{"compound": "SrCu2(SeO3)2Cl2 (100) surface", "space_group": "P2_1, monoclinic", "system": "terminated by O over SrSeCl, from the bulk band edges", "method": "hybrid DFT (HSE06)", "electron affinity [eV]": 4.52}
{"compound": "NiWO4", "space_group": "P2/c", "system": "(110) surface, ending in O over O, from the bulk band edges", "method": "hybrid DFT (HSE06)", "electron affinity [eV]": 5.24}
{"compound": "Ca2Hf7O16 (01-12) surface", "space_group": "R-3, rhombohedral", "system": "terminated by O over O, O, Hf and Ca, from the bulk band edges", "method": "DFT (r2SCAN)", "electron affinity [eV]": 2.27}
{"compound": "AgScSe2 (10-11) surface", "space_group": "P-3m1, trigonal", "system": "terminated by half a plane of Ag over Se, from the bulk band edges", "method": "hybrid DFT (HSE06)", "electron affinity [eV]": 4.22}